Compound	Case	Functional	Remark	Result
AlMe2Cl adsorbed on dried amorphous SiO2, with strained, exposed Si and 1.4 free OH per nm²	coverage 0.69 × 10¹⁴ cm⁻², molecular state	HSE06-D3//r2SCAN+rVV10	the same calculation in r2SCAN+rVV10 missed its lab check; one small patch, and a learned potential made the glass; the surface is metastable, as it has a lower form; at best metastable, as a reacted form is lower in r2SCAN+rVV10	binding energy relative to ½ (Me2AlCl)2 in the gas phase (negative = more stable than the free molecule) -1.12 eV
adsorbed H atom on the Nb(110) surface	hydrogen in the energetically favored site, area density 1.6 nm⁻²	BEEF-vdW on rescaled rev-vdW-DF2 geometries	the same calculation in rev-vdW-DF2 missed its lab check on pure metals	chemisorption energy of hydrogen (reference: 0.5 H<sub>2</sub> gas, exothermic negative) -0.79 eV